Calculated properties

## Ru (ruthenium) in P63/mmc, hexagonal, P replacing Ru at the I2 fault, (0001) plane,
DFT-r2SCAN results
remark: this method missed its lab check
change in the fault energy per 1% of sites (estimated for a dilute random solution): -30.0 mJ/m²

## F_i in amorphous InGaZnO4 with a low mass density of 4.75 g/cm³, site where it relaxes to a fluoride ion in the -1 charge state, F coordinated to Zn (2.02 Å) and In (2.17 Å), Fermi level at the CBM, relative to ½F2
DFT-r2SCAN results
remark: a learned potential made the glass; not checked against measurements; one site in one model
formation energy (charge -1): -3.61 eV

## Cu in Fm-3m, free-standing 1.24 nm thick (111) film, 6 atomic layers, with 9 H atoms/nm² adsorbed in an ordered layer on the top face, 300 K, current along [1-21]
PBEsol on rescaled r²SCAN geometries results
remark: not checked against measurements
ballistic conductance per width (Fermi level shifted by -0.2 eV): 13.4 G₀/nm
ballistic conductance per width (Fermi level shifted by -0.1 eV): 14.1 G₀/nm
ballistic conductance per width (Fermi level shifted by +0.1 eV): 13.9 G₀/nm
ballistic conductance per width (Fermi level shifted by +0.2 eV): 13.9 G₀/nm

## bixbyite yttria, nitrogen at the oxygen position, energetically preferred configuration in each charge state
DFT-HSE06 results
remark: not checked against measurements
lowest principal value of the elastic dipole (positive if it expands the crystal) (charge -1, Fermi level at the valence band top): 2.8 eV
middle principal value of the elastic dipole (positive if it expands the crystal) (charge -1, Fermi level at the valence band top): 3.2 eV
highest principal value of the elastic dipole (positive if it expands the crystal) (charge -1, Fermi level at the valence band top): 5.3 eV

## α-cristobalite SiO2(101) with 4.9 single silanols per nm², gain peak (mostly the symmetric C-H stretch of CH2 bonded to two C) in the infrared difference spectrum (after less before, reacting groups only, field normal to the surface, 20 cm-1 line width) of the step O-H* + Ru(EtCp)(dmpd) → O-Ru(EtCp)* + Hdmpd (dmpd = 2,4-dimethylpentadienyl), 1.6 nm² cell
r²SCAN+rVV10 results
remark: not checked against measurements; the product may have lower forms
infrared intensity gained (per cell, as that of one line of the same height): 23 km/mol

## non-polar orthorhombic (Pbcn) HfO2 with Sc on 12.5% of the cation sites and F on 6.25% of the anion sites, stress-free, one quasi-random Hf28Sc4O60F4 cell
DFT-r2SCAN results
remark: not checked against measurements
shortest edge of the pseudocubic cell: 4.904 Å
middle edge of the pseudocubic cell: 5.230 Å
longest edge of the pseudocubic cell: 5.738 Å

## GaN(0001), with OH on three in four of the top Ga atoms and H2O on the rest, reaction O-H* + Hf(NMe2)4 → O-Hf(NMe2)3* + HNMe2 (first ligand exchange), 1.05 nm² supercell
r²SCAN+rVV10 results
remark: not checked against measurements; other bonds change too; the polar slab has an unscreened field
reaction energy (from the separated reactants to the separated products): -3.04 eV
reaction energy (from the separated reactants to the adsorbed products, before desorption): -2.38 eV

## H-terminated Ge(110) (apart from the reaction site), band of the rock of SiH3 bonded to Ge (2 modes per cell) at the reacting site after the step SiH4(g) → SiH3* + H* (at two bonded surface atoms (bare Ge and bare Ge)), 1.4 nm² surface cell
r²SCAN+rVV10 results
remark: the product may have lower forms
harmonic wavenumber of the band's lowest mode: 503 cm-1
harmonic wavenumber of the band's highest mode: 511 cm-1

## rock-salt TaC in Fm-3m, Sb on Ta's site
RPBE results
remark: not checked against measurements
isotropic principal value of the elastic dipole (positive if it expands the crystal): 11.1 eV

## tetragonal PTO, tungsten at the titanium position
DD-RSH-CAM results
distance from the W atom to its nearest neighbour, O (charge +2): 1.73 Å
displacement of the W atom from the lattice site (charge +2): 0.19 Å
distance from the W atom to its nearest neighbour, O (charge +1): 1.73 Å
displacement of the W atom from the lattice site (charge +1): 0.14 Å
distance from the W atom to its nearest neighbour, O (charge 0): 1.72 Å
displacement of the W atom from the lattice site (charge 0): 0.10 Å

## amorphous Al2O3 with 7.2 OH per nm², reaction Si2H6 → SiH2(SiH3)* + H*, 1.11 nm² cell, gas at 10 Pa
transition-state theory on r²SCAN+rVV10 results
remark: this method missed its lab check on sticking probabilities; a lower path may exist; includes a surface proton's move; one patch of a glass that a learned potential made; the saddle may be that of another motion; the slab has a lower form; with estimated vibrations
log10 of the prefactor of the reaction from the adsorbed state in s⁻¹ (250 °C): 11.6
log10 of the rate constant of the reaction from the adsorbed state in s⁻¹ (250 °C): -1.1

## amorphous Ta2O5 with 4.7 OH/nm², reaction HfCpCl3 → Hf(C5H5)Cl2* + Cl* (HfCpCl3 = trichloro(cyclopentadienyl)hafnium), surface cell area 1.27 nm²
ωB97M-V//r²SCAN+rVV10 results
remark: not checked against measurements; one patch of a glass that a learned potential made; the slab has a lower form
reaction energy (from the separated reactants to the adsorbed products): -1.82 eV

## polar orthorhombic (Pca21) HfO2 with Ce on 12.5% of the cation sites, (111) film at -2% biaxial strain, one quasi-random Hf28Ce4O64 cell, single domain, axis 1 the long one and 3 along the polarization as counted from fluorite
DFT (LDA) results
remark: not checked against measurements
piezoelectric constant d33,f of a clamped film (along its normal): -2.69 pm/V

## initially bare rutile TiO2(110), after adsorbing 5.2 HCl per nm², removal of one surface atom as TiCl4(g), 1.15 nm² cell
rev-vdW-DF2//r²SCAN+rVV10 results
remark: not checked against measurements; a rebuilt layer, which a real surface needn't reach; an upper bound; sensitive to the slab's thickness
removal energy (at the easiest site found, with any ligands taken from the surface): 3.38 eV

## GaAs (gallium arsenide) in F-43m, cubic, N_As substitutional defect in the As core of a pure-edge Lomer dislocation, Burgers vector 1/2⟨110⟩, line along ⟨110⟩, glide plane (001), core structure: 5/7 ring, one defect per 16.0 Å of line
HSE06 on r²SCAN geometries results
remark: the same calculation in r2SCAN missed its lab check in Si; the crystal between the cell's cores is strongly sheared
binding energy to the dislocation (positive if they attract, charge 0): 1.80 eV

## gas-phase reaction GeBr2 → GeBr + Br
PBE0-D3(BJ) results
Ge-Br distance to the leaving ligand in the reactant: 2.337 Å
total Wiberg-Mayer bond order to the leaving ligand: 1.11
relaxed force constant of the bond that breaks: 178 N/m
Bader charge on the leaving ligand in the reactant: -0.49 e
electronic dissociation energy to unrelaxed fragments: 357 kJ/mol

## amorphous InZnO_x (In/Zn = 5/1), In atom (bonded to 6 O at 2.07 to 2.33 Å), sample 2, generated by quenching, no defect introduced
r²SCAN with semicore states results
remark: such values missed their lab check, which had only other elements; a learned potential made the glass
quadrupole coupling C_Q of ¹¹⁵In: -202 MHz

## clean molybdenum (110) surface, reaction [O]* + Ru(tmm)(CO)3 → [O]Ru(tmm)(CO)2* + CO (Ru(tmm)(CO)3 = tricarbonyl(trimethylenemethane)ruthenium) at a full inhibitor layer of acetic acid (bound by AcOH → C2H3O* + O* + ½ H2; 3.9 per nm²), less one molecule per cell,, 10 Pa gas pressure, 1.54 nm² cell
transition-state theory on r²SCAN+rVV10 results
remark: not checked against measurements; from a constrained structure, not a true saddle; the product can fall back, so it assumes a further step that takes 1 s; the top may be a constrained point on the way into the layer; with estimated vibrations
log10 of the net rate per site in s⁻¹, ignoring competing reactions (150 °C): 0.6
log10 of the net rate per site in s⁻¹, ignoring competing reactions (250 °C): -2.1
log10 of the net rate per site in s⁻¹, ignoring competing reactions (350 °C): -3.8

## monoclinic hafnia, iridium interstitial defect, total magnetic moment 0 μB for q = +3 and 1 μB for q = +2
HISS results
remark: a lower electronic state was found; an unsure charge correction; the host also self-traps holes; such barriers missed their lab check, and real ones can be far lower
classical capture barrier from the configuration-coordinate curves (hole capture at charge +2): 0.05 eV
Marcus capture barrier (hole capture at charge +2): 0.00 eV

## H-passivated Si(001)-2×1, reaction GeH3SiH3(g) + H* → GeH3* + SiH4(g) (exchange with a surface group; the molecule's Ge atom gives one of its own H atoms to the leaving group, and takes the surface's) at a surface Ge atom next to Ge, cell area 2.36 nm²
transition-state theory on RPBE//r²SCAN+rVV10 results
remark: not checked against measurements
log10 of the rate of crossing the barrier in s⁻¹ (from the gas at 1 Torr, per free site, 400 °C): -9.8
log10 of the rate of crossing the barrier in s⁻¹ (from the gas at 1 Torr, per free site, 600 °C): -6.8
log10 of the rate of crossing the barrier in s⁻¹ (from the gas at 1 Torr, per free site, 800 °C): -5.0
log10 of the rate of crossing the barrier in s⁻¹ (from the gas at 1 Torr, per free site, 1000 °C): -3.6

## NbSi2 (niobium disilicide) in P6222, hexagonal, off-center Cl on the Nb site
DFT-PBEsol results
remark: not checked against measurements
formation energy relative to that of Cl's most stable site (extreme Nb-rich limit, where a native defect costs no energy): 5.40 eV
formation energy relative to that of Cl's most stable site (extreme Si-rich limit, where a native defect costs no energy): 0.00 eV
formation energy relative to that of Cl's most stable site (chemical potentials midway between their two extremes): 2.12 eV

## In-Ga-Zn oxide (amorphous, 3:1:2 metal atomic ratio), Ga atom (bonded to 4 O; 3.56 Å from the defect) at an O vacancy holding one H (charge -1; as H on metal; the missing O was bonded to 2 In and 1 Ga; nearest metals In at 2.0 Å, In at 2.3 Å, Ga at 2.4 Å, Ga at 3.0 Å and Zn at 3.5 Å)
DFT-r2SCAN results
remark: not checked against measurements; a learned potential made the glass; metals trap two of the electrons, and in HSE06 such forms are almost never as stable as charge +1; without the cell's charged background, about 0.2 eV higher per unit of positive charge; with the core hole its sign may differ
initial-state Ga 1s binding-energy shift (relative to its element's mean in the defect-free film): -0.20 eV
initial-state Ga 1s binding-energy shift (relative to the same atom without the defect): -0.01 eV

## 4H-SiC in P63mc, interstitial F, in its lowest form at each charge
DFT-HSE06 results
remark: not checked against measurements
relaxation volume (charge -1, Fermi level at the valence band top): 8.8 Å³
relaxation volume (charge -1, Fermi level at the conduction band bottom): 8.5 Å³
slope of the formation energy with tensile biaxial strain in the (001) plane (charge -1, Fermi level at the valence band top): -192 meV/%
slope of the formation energy with tensile strain under uniaxial stress along [100] (charge -1, Fermi level at the valence band top): -76 meV/%

## KCu4As2 in R-3m, rhombohedral, r²SCAN geometry
HSE06 + Boltzmann transport with a constant mean free path results
remark: the same calculation in r2SCAN missed its lab check; the mean Hall coefficient's sign depends on the scattering that is assumed; so anisotropic that a polycrystal's value can lie far from the mean; numerically unsure, as it hardly conducts in one direction
ordinary weak-field Hall coefficient at 295 K (negative if electron-like) (field along a): 12.5 ×10⁻¹⁰ m³/C
ordinary weak-field Hall coefficient at 295 K (negative if electron-like) (field along c): 5.89 ×10⁻¹⁰ m³/C
ordinary weak-field Hall coefficient at 295 K (negative if electron-like) (averaged over directions): 10.3 ×10⁻¹⁰ m³/C